{"formula": "monoclinic TaW₄Mo intermetallic", "sg": "P2₁/m", "xc": "r²SCAN", "C46 [GPa]": 18.8}